Calculated properties

DFT-r2SCAN predicts that hydrogen in an interstitial position next to the silicon vacancy in α-quartz silica (space group P3221, #154) (in its lowest form at each charge) (remark: depends on the cell's size; not checked against measurements) has a d(ET − EV)/dp, +1/0 level of 15 meV/GPa and a rate of change with pressure of EC − ET for the (+1/0) level of 78 meV/GPa. DD-r²SCAN predicts that F on O's site next to Mg on Al's site in rhombohedral LaAlO3 (space group R-3c) (in its lowest form at each charge) (remark: rough, as the host's stress is far from linear; not checked against measurements) has a d(ET − EV)/dp, +2/+1 level of -10 meV/GPa and a rate of change with pressure of EC − ET for the (+2/+1) level of 1 meV/GPa.